| crystal | system | theory | remark | isotropic hyperfine coupling constant of ¹⁷⁷Hf [MHz] | ¹⁷⁷Hf anisotropic hyperfine parameter b (A∥ = a + 2b) [MHz] |
|---|---|---|---|---|---|
| baddeleyite-type HfO2 | Mo(Hf), charge +1, spin 1/2, about C1 symmetry, nucleus: Hf with 7 O at 2.03 to 2.24 Å, 3.29 Å from the atom with the most spin | hybrid DFT (HSE06) | hardly checked against measurements for such a metal; the isotropic part lacks core polarization | 9.05 | 0.51 |